Task: estimate the HSE result for P incorporated on the O sublattice (P(O)) (site 4 of 4) in NaI3O8 (P-4) (dopant: P, 3.12%).
Answer: a-axis lattice constant 8.361 angstrom, lattice parameter c 5.897 angstrom, mean nearest-neighbor distance d_NN of the dopant site 2.395 angstrom and atomic volume change ΔΩ/Ω_0 3.710 %

Q: What does r²SCAN give for Ag incorporated on the Mg sublattice (Ag(Mg)) (next to 3 Mg, 3 Sn and 8 Y) in Mg3Y4Sn (R-3m) (sublattice concentration 1/12)?
A: The a-axis lattice constant is 5.321 angstrom, the lattice parameter c is 26.16 angstrom, the average distance from the dopant site to its 14 nearest neighbors is 3.473 angstrom and the atomic volume change ΔΩ/Ω_0 is -0.544 %.

Q: What does r²SCAN give for Si incorporated on the C sublattice (Si(C)) in hafnium lead carbide MAX phase (sublattice concentration 1/8)?
A: The a-axis lattice constant is 3.417 angstrom, the lattice parameter c is 14.61 angstrom, the average distance from the dopant site to its 6 nearest neighbors is 2.482 angstrom and the atomic volume change ΔΩ/Ω_0 is 3.029 %.

Task: estimate the r²SCAN result for Ag substituting for Mo in MoP2 (Cmc21) (25% Ag).
Answer: a-axis lattice constant 3.186 angstrom, cell length b 11.44 angstrom, lattice parameter c 5.154 angstrom, average distance from the dopant site to its 7 nearest neighbors 2.728 angstrom and atomic volume change ΔΩ/Ω_0 6.028 %

Q: What does r²SCAN give for ordered In0.5Ga0.25Al0.25Sb (P-4m2)?
A: The a-axis lattice constant is 4.492 angstrom and the lattice parameter c is 12.72 angstrom.

Q: What does r²SCAN give for Y5SiSe4 (I4/m)?
A: The a-axis lattice constant is 9.166 angstrom, the lattice parameter c is 5.776 angstrom, the calculated density is 5.397 g/cm3, the average nearest-neighbor distance is 2.836 angstrom and the minimum interatomic distance is 2.783 angstrom.

Task: estimate the r²SCAN result for Y3VPd12 (P4/mmm).
Answer: a-axis lattice constant 4.038 angstrom and lattice parameter c 16.11 angstrom

Q: What does GGA-PBEsol give for I incorporated on the S sublattice (I(S)) (site 4 of 6) in a sheet of Sb3AsS6 (sublattice concentration 1/18)?
A: The a-axis lattice constant is 3.767 angstrom, the cell length b is 10.45 angstrom, the height difference Δz between the highest and lowest atoms is 5.071 angstrom, the mean nearest-neighbor distance d_NN of the dopant site is 3.093 angstrom and the per-atom area change ΔA/A_0 is 5.726 %.

Q: What does r²SCAN give for Be incorporated on the Al sublattice (Be(Al)) (site 4 of 5) in ordered Ga0.375Al0.625P0.25As0.75 (R3m) (sublattice concentration 1/15)?
A: The a-axis lattice constant is 3.957 angstrom, the lattice parameter c is 77.75 angstrom, the average distance from the dopant site to its 4 nearest neighbors is 2.284 angstrom and the atomic volume change ΔΩ/Ω_0 is -1.140 %.

Q: What does GGA-PBEsol give for Fe substituting for Co (next to 4 Co and 8 Pt) in Co5Pt3Pd2 (P4/mmm) (10% Fe)?
A: The a-axis lattice constant is 2.649 angstrom, the lattice parameter c is 18.39 angstrom, the average distance from the dopant site to its 12 nearest neighbors is 2.646 angstrom and the atomic volume change ΔΩ/Ω_0 is 0.478 %.

Q: What does r²SCAN give for P incorporated on the C sublattice (P(C)) in La6In2CO (Fm-3m) (sublattice concentration 1/4)?
A: The a-axis lattice constant is 10.43 angstrom, the average distance from the dopant site to its 6 nearest neighbors is 2.773 angstrom and the atomic volume change ΔΩ/Ω_0 is 2.492 %.

Task: estimate the r²SCAN result for zirconium ruthenium phosphide (P31m).
Answer: a-axis lattice constant 6.443 angstrom and lattice parameter c 3.812 angstrom